Computed values

GeSeTe, sheet, -1% biaxial strain in its plane by HSE06 => vacuum work function 5.2 eV
WReSeS$_3$, atomically thin sheet by LDA (remark: doubtful) => vacuum work function 4.4 eV
SnGeBi$_4$Se$_8$, atomically thin sheet, biaxial in-plane strain ε = +2% by rev-vdW-DF2 (remark: doubtful) => vacuum work function 5.9 eV